DFT results

* indium tantalate (F-43m): r²SCAN lowest q = 0 optical phonon frequency ν<sub>opt</sub> (minus sign if imaginary) 16.37 1/cm
* Al<sub>4</sub>BSb<sub>5</sub> (R3m): SevenNet-0 (machine-learned potential) cell volume per atom 27.6 Å3/atom
* Sn<sub>2</sub>GeSi<sub>5</sub> (P3m1): LAK formation enthalpy 0.19 eV/atom
* AlPSnS (P3m1): rVV10 (remark: without LO-TO splitting) highest optical phonon frequency at Γ 363 1/cm